r²SCAN run on Sr₅Pd₂In in I4/mcm finished: average Bader volume of Sr = 24.4 Å3, average Bader volume of Pd = 39.7 Å3, average Bader volume of In = 68.8 Å3
r2SCAN+U run on Ni₂O(SO₄) in C2/m finished: TCW = 19 K